First-principles data

r2SCAN+rVV10 predicts that tetragonal Sn(110)/A15 Cr$_3$Si(111) has a work of separation of 2.90 J/m², a shortest distance across of 2.61 Å and a contact potential of 0.380 eV.

HSE06 hybrid DFT gives chalcopyrite ZnGeAs2 in I-42d a least vertical distance from the electrons' band to the next, near its edge, in HSE06, up to 5 eV of 0.68 eV.

r2SCAN+rVV10 predicts that trigonal Ta$_2$C(0001)/cubic LiZn(111), lattice match 3 has a work of separation of 2.86 J/m², a shortest distance across of 2.67 Å and a contact potential of 2.07 eV.

r2SCAN+rVV10 with HSE06 band edges predicts that cubic YMg(110)/orthorhombic YAlO$_3$(001) (remark: this method failed a lab check: a barrier's change between two metals on one substrate) has an electron barrier of 2.69 eV and a hole barrier of 4.67 eV.

HSE06 + spin-orbit coupling predicts that the interface of GaN with In$_{0.1875}$Al$_{0.125}$Ga$_{0.6875}$N on GaN(0001) has an electron barrier from the first layer into the second of -0.349 eV, a theoretical first layer's gap of 3.22 eV and a theoretical second layer's gap of 2.76 eV.

HSE06 + spin-orbit coupling predicts that the interface of In$_{0.3125}$Al$_{0.375}$Ga$_{0.3125}$As with InP$_{0.8125}$As$_{0.1875}$ on InP(110) has an electron barrier from the first layer into the second of -0.107 eV, a hole barrier from the first layer into the second of 0.176 eV, a theoretical first layer's gap of 1.11 eV and a theoretical second layer's gap of 1.18 eV.

r2SCAN meta-GGA predicts that orthorhombic YScO$_3$ in Pnma (partner: Ag(001), face: (1 0 1)) has a work of adhesion to Ag(001) by r2SCAN of 0.77 J/m².

r2SCAN meta-GGA gives Sn/InAlAs$_2$(001) an interface energy of 0.448 J/m².

r2SCAN+rVV10 gives bcc Na(110)/hexagonal K$_3$P(10$\bar{1}$0) (remark: this method failed a lab check: work of separation) a work of separation of 0.238 J/m².

r2SCAN+rVV10 with HSE06 band edges predicts that a cubic NaCl(100)/GaSe(0001) (P6$_3$/mmc) heterostructure has a valence offset (film less substrate) of -2.21 eV and a conduction offset (film less substrate) of 2.68 eV.

a dielectric-dependent hybrid + spin-orbit coupling predicts that the interface of Pb$_{0.5}$Ba$_{0.5}$HfO$_3$ with LaScO$_3$ on BaSnO$_3$(001) (remark: this method failed a lab check: barrier for electrons) has an electron barrier from the first layer into the second of 1.15 eV.

r2SCAN+rVV10 gives tetragonal Ba$_2$PbO$_4$(112)/InSe(0001) (P6$_3$/mmc) a work of separation of 0.278 J/m², a shortest distance across of 3.05 Å and an interface dipole of -0.227 eV.

r2SCAN+rVV10 with HSE06 band edges predicts that a rhombohedral KPrS$_2$(10$\bar{1}$4)/zinc-blende ZnTe(100) heterostructure (remark: 4f levels left out) has a valence offset (film less substrate) of -1.70 eV and a conduction offset (film less substrate) of -0.658 eV.

HSE06 + spin-orbit coupling predicts that In0.25Al0.1875Ga0.5625As/In0.1875Al0.25Ga0.5625As0.75Sb0.25 on GaAs(001) has an electron barrier from the first layer into the second of 0.161 eV, a hole barrier from the first layer into the second of -0.341 eV, a theoretical first layer's gap of 1.26 eV and a theoretical second layer's gap of 1.08 eV.

r2SCAN+rVV10 with HSE06 band edges gives marcasite-type CuSe$_2$(010)/rhombohedral RbIO$_3$(11$\bar{2}$0) (remark: this method failed a lab check: a barrier's change between two metals on one substrate) an electron barrier of 1.70 eV and a hole barrier of 1.89 eV.

r2SCAN with HSE06 band edges gives HfSr on top of Al$_2$O$_3$ (remark: a learned potential made the glass; doubtful) a hole barrier of 5.10 eV.